First-principles data

formula; system; theory; remark; nuclear quadrupole coupling constant C_Q of ⁶⁷Zn [MHz]
amorphous indium gallium zinc oxide with an atomic ratio of In:Ga:Zn = 1:3:2; Zn atom (bonded to 4 O at 1.94 to 2.15 Å), melt-quench model no. 8, without defects; HSE06 on r²SCAN geometries; "such values missed their lab check; a learned potential made the glass"; 23.6
amorphous oxide of Ga and Zn in the atomic ratio 1:1; "Zn atom (bonded to 4 O; 3.66 Å from the defect) at an O vacancy holding two H (charge +2; as one H on metal and a hydroxyl; the missing O was bonded to 1 Ga and 2 Zn; nearest metals Ga at 1.7 Å, Zn at 2.1 Å, Zn at 2.1 Å, Zn at 2.9 Å and Zn at 3.8 Å)"; HSE06 on r²SCAN geometries; "such values missed their lab check; a learned potential made the glass"; 23.6